HSE06+D3 predicts that GaTeI in Pnnm has a calculated lowest direct bandgap of 2.43 eV, a theoretical density of 5.48 g cm⁻³ and an E_compound − E_competing phases of -30 meV/atom. Experiment gives GaTeI (phase not stated) a density of 4.75 g/cm³.

r2SCAN meta-GGA gives HfGa2 in Imma a 300 K resistivity of 8-nm-wide square nanowires calculated with the r²SCAN functional of 51.9 uOhm cm.

r2SCAN meta-GGA gives tetragonal PdO in P42/mmc a visible light transmittance of a film 200 nm thick of 0.0 %.

Boltzmann transport at a constant relaxation time (r²SCAN's bands fitted to HSE06's, with spin-orbit coupling) predicts that Zn5TeSe4 in I-4m2, tetragonal (temperature: 600, bands: hse06, doping: 19) has an n-type Seebeck coefficient S (10¹⁹ cm⁻³, 600 K, CRTA) of -148 μV K⁻¹, a conductivity mass of electrons (n = 10¹⁹ cm⁻³, T = 600 K) of 0.16 m_0, a N_v*K* (n-type, 10¹⁹ cm⁻³, 600 K) of 0.8, a doping-optimized n-type power factor at 600 K for a 10 fs scattering time of 3.9 μW/(cm K²), a maximum n-type power factor along the best axis at 600 K (τ = 10 fs) of 4.0 μW/(cm K²) and an n-type PF_best/PF_worst at 600 K and the optimal doping for the best axis of 1.0.

PBEsol, for the best-conducting or the mean polarisation gives Y6Cu5Si7 in P-62m, hexagonal (wavelength: 633, thickness: 10) (remark: above a zero of ε1 at 1.92 eV that is too damped to count) a lowest plasmon excitation energy (polarization-averaged or polarized along the best-conducting direction) of 15.15 eV.

r2SCAN meta-GGA predicts that CaIrZnH6 in F-43m has a maximum atomic magnetic moment μ_max of 0.23 μ_B, a magnetic polarization J of 0.12 T, a magnitude of the spin polarisation P at the Fermi energy of 5 % and an E(lowest non-FM order) − E(FM) of 14 meV per magnetic atom.

HSE06, on the structure from r²SCAN, of the electrons alone, at long wavelengths predicts that CsCaLu(CN2)F4 in Pnma, orthorhombic has a HSE06-calculated refractive-index anisotropy Δn of 0.191 and a refractive index from the HSE06 hybrid functional of 1.518.

r2SCAN meta-GGA gives CaCu2Cd3 in P6/mmm a frequency shift per unit pressure of the highest Gamma-point phonon of 6.44 cm⁻¹ per GPa, a mode Grüneisen parameter γ_i for the highest zone-centre optical mode of 2.10, a pressure coefficient of the highest-frequency Raman mode of 3.53 cm⁻¹ per GPa, a min. mode Gruneisen parameter at Γ (wavenumbers over 50 cm⁻¹) of 1.29 and a hydrostatic bulk modulus of 68 GPa.